| compound | method | remark | result |
|---|---|---|---|
| NaTmS2 (10-14) [R-3m]/AlInP2 (100) [P-4m2] [zincblende (110)] junction | r²SCAN+rVV10 with HSE06 band edges | 4f levels left out | valence band discontinuity ΔE_v (positive if higher in NaTmS2) -1.34 eV; conduction band discontinuity ΔE_c (positive if higher in NaTmS2) -0.361 eV |
| WSi2 on SiGe(001) | r²SCAN with HSE06 band edges | - | E_c − E_F at the interface 0.670 eV; E_F − E_v at the interface 0.365 eV |